DFT results

We ran TPSS on rhombohedral B6ScZr2 (space group R-3m, No. 166) (remark: doubtful: it includes the strain energy of another functional's geometry) and found that its energy of mixing ΔE_mix (reference states: ZrB2 and ScB2, both in space group P6/mmm) is -8.692 meV atom⁻¹.